Calculated properties

At the DFT-r2SCAN level, PtNiSr (P6$_{3}$/mmc) shows a resistivity times mean free path along worst axis of 82.3 ×10⁻¹⁶ Ω m².
According to DFT-r2SCAN, Y$_{8}$CTe$_{4}$S$_{3}$ (R-3m) has a field gradient Vzz (C) of -0.02 ×10²¹ V/m², a field gradient Vzz (S) of -1.14 ×10²¹ V/m², a field gradient's asymmetry (S) of 0.59, a quadrupole coupling size (S) of 1.91 MHz and a highest NQR line (S) of 1.01 MHz.
According to DFT-r2SCAN, NiNa$_{2}$KO$_{2}$ (I4/mmm) has a quadrupole coupling size (Na) of 6.53 MHz, a highest NQR line (Na) of 3.29 MHz, a field gradient Vzz (Ni) of 17.1 ×10²¹ V/m², a field gradient's asymmetry (Ni) of 0.96, a quadrupole coupling size (Ni) of 66.9 MHz and a highest NQR line (Ni) of 38.3 MHz.
At the DFT-r2SCAN level, AgCu$_{3}$Pd$_{3}$ (P6$_{3}$/m) shows a permittivity at 633 nm (ε1) of -7.9 and a permittivity at 633 nm (ε2) of 19.
According to r2SCAN+rVV10, Ca$_{4}$AsSe$_{2}$Cl (I4/mmm) has a volume of 25.7 Å³ per atom.
At the DFT-r2SCAN level, Sr2Pb2HoCu3O8 (P21/c, monoclinic) shows a nearest neighbours (Cu–O) of 1.86 Å, a nearest neighbours (Pb–O) of 2.17 Å, a nearest neighbours (Ho–O) of 2.38 Å and a nearest neighbours (Sr–O) of 2.64 Å.
According to DFT-r2SCAN, Ga$_{3}$Y (R-3m) has a mean Bader basin volume (Y) of 15.9 Å³ and a mean Bader basin volume (Ga) of 20.2 Å³.
According to DFT-r2SCAN, IrNiY$_{2}$Si$_{4}$ (Amm2) has a mean Bader charge (Y) of 1.72 e, a mean Bader charge (Ni) of -1.01 e, a mean Bader charge (Ir) of -2.60 e and a mean Bader charge (Si) of 0.04 e.
At the DFT-r2SCAN level, Ga$_{3}$AgPd$_{4}$Ba$_{2}$ (P-4m2) shows an absorption of a small sphere in water (400 to 700 nm) of 28 μm²/μm³ and an absorption of a small sphere in water (700 to 1350 nm) of 6.0 μm²/μm³.
According to DFT-r2SCAN, LiCuPtO4 (Imma) has a mean electron effective mass of 7.80 electron masses.
At the DFT-r2SCAN level, NpCr$_{2}$K$_{3}$S$_{6}$ (C2/m) shows a volume of 22.6 Å³ per atom.
According to DFT-r2SCAN, MnMo$_{5}$Ta$_{6}$ (Immm) has a mean Bader charge (Ta) of 0.56 e, a mean Bader charge (Mo) of -0.61 e and a mean Bader charge (Mn) of -0.29 e.
At the DFT-r2SCAN level, AuTaZr (P4/nmm) shows a mean interband ε2 from 800 to 2500 nm of 28.
According to DFT-r2SCAN, KNaMg2Si4O10F2 (C2/m) has a mean Bader charge (K) of 0.91 e, a mean Bader charge (Na) of 0.87 e, a mean Bader charge (Mg) of 1.77 e, a mean Bader charge (Si) of 3.33 e, a mean Bader charge (O) of -1.69 e and a mean Bader charge (F) of -0.91 e.
According to DFT-HSE06, BiScIrO6 (P-31c) has a calculated band gap of 0.59 eV.
At the r2SCAN+rVV10 level, ZrCuCsTe$_{2}$S (Cmcm) shows a states at Fermi level with spin-orbit coupling of 0.02 per eV per atom.
According to DFT-r2SCAN, Ca2Mg3Ga2 (C2/m) has a formation energy of -0.31 eV per atom.
According to DFT-r2SCAN, Mg3Pt12Cu (P4/mmm) has a states at Fermi level with spin-orbit coupling of 0.83 per eV per atom and a cohesive energy with spin-orbit coupling of 4.90 eV/atom.
According to DFT-r2SCAN, Sc$_{6}$CuSe$_{3}$S$_{2}$ (C2/m) has a plasma frequency of 2.50 eV, a rms Fermi velocity of 3.80 ×10⁵ m/s, a resistivity times mean free path of 30.9 ×10⁻¹⁶ Ω m², a lowest plasma frequency of 2.42 eV, a highest plasma frequency of 2.60 eV and a resistivity times mean free path along best axis of 28.7 ×10⁻¹⁶ Ω m².
At the DFT-r2SCAN level, CuAg$_{2}$GeS$_{4}$ (I-4) shows a bulk modulus of 70 GPa.
At the DFT-r2SCAN level, AuScSb$_{2}$ (Cm) shows a states at the Fermi level of 0.34 per eV per atom.
At the DFT-r2SCAN level, PtPd$_{4}$Mn (P2/m) shows a states at the Fermi level of 1.14 per eV per atom.
According to DFT-r2SCAN, AlGa$_{3}$Ca$_{2}$ (Cm) has a states at the Fermi level per eV per atom of its element (Ca 3d) of 0.25, a states at the Fermi level per eV per atom of its element (Ga 4s) of 0.055, a states at the Fermi level per eV per atom of its element (Ga 4p) of 0.18 and a states at the Fermi level per eV per atom of its element (Al 3p) of 0.20.
According to DFT-r2SCAN, Sn$_{3}$GaSr$_{4}$ (Pmm2) has a formation energy of -0.74 eV per atom.
At the DFT-r2SCAN level, LuHSe (P-6m2) shows a calculated least direct gap of 2.24 eV.
At the r2SCAN+U level, FeBi$_{2}$F$_{8}$ (C2/m) shows a bulk modulus of 67 GPa.
According to DFT-r2SCAN, TlHSeO$_{3}$ (P-1) has a field gradient Vzz (Tl) of -5.05 ×10²¹ V/m², a field gradient's asymmetry (Tl) of 0.64, a field gradient Vzz (H) of 2.73 ×10²¹ V/m², a field gradient's asymmetry (H) of 0.14, a quadrupole coupling size (H) of 0.189 MHz and a highest NQR line (H) of 0.148 MHz.
At the DFT-r2SCAN level, In$_{3}$Ni$_{5}$ (Cmmm) shows a states at the Fermi level per eV per atom of its element (Ni 3d) of 0.73, a states at the Fermi level per eV per atom of its element (In 5s) of 0.040 and a states at the Fermi level per eV per atom of its element (In 5p) of 0.29.
At the r2SCAN+rVV10 level, EuSnI4 (P2/m) shows a site moments (Eu) of 6.92 μB.
According to DFT-r2SCAN, Cu$_{4}$Si (I4/m) has an elastic constant (C11) of 236 GPa, an elastic constant (C12) of 136 GPa, an elastic constant (C13) of 135 GPa, an elastic constant (C33) of 211 GPa, an elastic constant (C44) of 83.5 GPa and an elastic constant (C66) of 78.2 GPa.
At the DFT-r2SCAN level, Cu$_{2}$Eu (Imma) shows a volume of 19.1 Å³ per atom.
At the DFT-r2SCAN level, SnInCa$_{4}$N$_{2}$ (Amm2) shows a mean interband ε2 from 800 to 2500 nm of 10.